InAl5N6 (P3m1, No. 156) by LDA (remark: doubtful: it includes the strain energy of another functional's geometry) => formation energy -1.59 eV/atom
Hg5Se2Te3 (Cm), on the lattice of Cd5Se2Te3 by PBE => mean distance to the nearest neighbour 2.746 Å, mean distance from the Hg site to its 4 nearest neighbours 2.795 Å
Sn5Ge3O8 (Cm, No. 8), at 0.5 GPa by HSE06@PBE => theoretical smallest direct gap 2.421 eV
Mg3GeO4 (Cm, No. 8), +1.5% biaxial strain in the (010) plane by rev-vdW-DF2 => volume 11.1 Å³/atom
HgZnTe2 (P3m1, No. 156), +1.5% uniaxial strain along [0001], other dimensions held by PBEsol (remark: without LO-TO splitting) => highest zone-center phonon 165 cm-1
rutile GeO2 (P4_2/mnm, No. 136), -3% biaxial strain in the (001) plane, other dimensions held by SevenNet-0 (machine-learned potential) => energy relative to the unstrained cell 24.11 meV/atom, mean in-plane stress, positive in tension -14.42 GPa
CdZn2SSe2 (P3m1, No. 156) by PBE0 => theoretical band gap 2.89 eV
WTiSSe3 (P3m1), +1% biaxial strain in the (0001) plane by LDA => density of states within about 0.2 eV of the Fermi level 0.222 states/eV per atom, energy relative to the unstrained cell 2.590 meV/atom, mean in-plane stress, positive in tension 2.106 GPa
PtNi5 (Cmmm, No. 65), no spin by PBE => lattice constant a 3.616 Å, lattice constant b 10.72 Å, lattice constant c 3.611 Å, density 11.59 g/cm³, mean distance to the nearest neighbour 2.501 Å
Ga2TeSe (P3m1, No. 156), -0.8% uniaxial strain along [11-20] by PBE+D3(BJ) (remark: doubtful: the gap is so narrow that the bands may be inverted) => hole mass (harmonic mean over directions) 0.106 m_e
rock-salt HfN (Fm-3m, No. 225), -1.5% biaxial strain in the (001) plane by PBEsol (remark: without LO-TO splitting) => highest zone-center phonon 556 cm-1
Ti2SiGe (P2/m, No. 10), +3% biaxial strain in the (001) plane, other dimensions held by PET-OMAD-S (machine-learned potential) (remark: without LO-TO splitting) => highest zone-center phonon 320 cm-1